Calculated properties

* Pd(111)/V2C(110) (ζ-Fe2N type) stack: r²SCAN+rVV10 (remark: this method failed its lab check) work of interfacial separation per unit area 4.47 J/m², work of adhesion (lesser of the work of separation and twice the metal surface energy) 3.78 J/m², Young's contact angle 0 deg
* HfTe5(010)/Ta(111) junction: r²SCAN+rVV10 interface separation energy 2.50 J/m², shortest interatomic distance across the interface 2.70 angstrom, contact potential 0.66 eV
* Sr3P4(010)/GeS(100) junction: r²SCAN+rVV10 interface separation energy 0.65 J/m², shortest interatomic distance across the interface 2.52 angstrom, interface dipole potential step ΔV -1.51 eV
* Sb(0001)/TaN-terminated Ta2N(−12−11) (ε-Fe2N type) stack: r²SCAN+rVV10 work of interfacial separation per unit area 1.50 J/m², Young's contact angle 0 deg, interfacial distance 2.29 angstrom